First-principles data

* Li5Cr2N5 (P-1): HSE06 calculated band gap 0.77 eV
* DyAsSe (No. 62): HSE06 (remark: 4f levels left out) calculated band gap 0.00 eV
* C6H12CuN2O4 (P21/c): HSE06 calculated band gap 4.12 eV
* ZnScTe (No. 166): HSE06 calculated band gap 0.00 eV
* Ba₃In₂MoO₉ (No. 164): HSE06 calculated band gap 3.01 eV
* LiBa4Pu3O12 (C2/m): HSE06 calculated band gap 2.58 eV
* In₂Cr₃F₈ (No. 2): HSE06 calculated band gap 2.70 eV
* Cs₄HBr₂Cl (No. 10): HSE06 calculated band gap 4.35 eV
* CuTa₂O₆ (No. 71): HSE06 calculated band gap 3.35 eV [experiment: CuTa2O6 (phase not stated): band gap = 2.4 eV (approximate)]
* VMo₃Se₈ (No. 187): r2SCAN+rVV10 calculated band gap 0.00 eV
* ordered Hf₀.₅Ti₀.₅F₃ (No. 166): HSE06 calculated band gap 2.59 eV
* YbBe₂H₆ (No. 2): HSE06 calculated band gap 1.81 eV
* AgPu₂O₈ (No. 12): HSE06 calculated band gap 1.49 eV
* CaAgBiF₆ (No. 102): HSE06 calculated band gap 5.14 eV
* K₃BiBr₆ (No. 14): HSE06 calculated band gap 4.44 eV
* C₂₀H₅F₅ (No. 2): HSE06 calculated band gap 2.54 eV